Q: What does transition-state theory on r²SCAN+rVV10 (no better than guessing on published processes) give for the initial uptake of Mo(CO)6 with no inhibitor on bare NiAl(110) versus amorphous SiO2 with 4.1 OH per nm² (precursor at 10 Pa) (remark: this method missed its lab check on sticking probabilities; first steps on ideal surfaces, not a film's selectivity; one patch of a glass that a learned potential made; the slab has a lower form; this approach missed its lab check on selectivity)?
A: The log10 of the uptake rate on NiAl(110) over that on SiO$_{2}$ at 150 °C is 9.9 and the log10 of the uptake rate on NiAl(110) over that on SiO$_{2}$ at 250 °C is 7.9.

Q: What does HSE06 ΔSCF on r²SCAN+rVV10 geometries give for a C atom (in C6H7; bonded to 3 C, and to Si of the surface) of reacted Pt(MeCp)Me3 (split into C8H13Pt (on Si) and CH3 (on Si)) on adsorbate-free Si(100) with buckled Si-Si dimers in a p(2×2) arrangement (at a coverage of 0.85/nm²) (remark: not checked against measurements; other products may be lower)?
A: The core-level C 1s binding-energy shift (relative to C bonded to 3 C and Pt in gaseous Pt(MeCp)Me3) is -0.75 eV.

Task: estimate the harmonic transition-state theory on optB88-vdW//rev-vdW-DF2 result for the reaction Ir(CH2CHCHCH2)(Cp)* → Ir(CH2CHCCH2)(Cp)* + H* on Ir(211) (remark: the same calculation in rev-vdW-DF2 missed its lab check on barriers; the barrier may be far too high, as the path may not begin at the reactant's lowest pose).
Answer: log10 of the forward rate constant in s⁻¹ at 200 °C 9.2, log10 of the forward rate constant in s⁻¹ at 300 °C 10.0, log10 of the forward rate constant in s⁻¹ at 400 °C 10.5, log10 of the reverse rate constant in s⁻¹ at 300 °C, per site at unit coverages -1.4 and base-10 logarithm of the reactive sticking coefficient at 300 °C 0.0

Q: What does scalar-relativistic CCSD(T) give for a free pair of neutral hafnium and gold atoms (lowest electronic state found, relative to the separated-atom limit) (remark: not checked against measurements)?
A: The interaction potential at an internuclear distance of 0.45 Å is 7525.8 eV, the interaction potential at an internuclear distance of 0.9 Å is 492.1 eV and the interaction potential at an internuclear distance of 1 Å is 297.7 eV.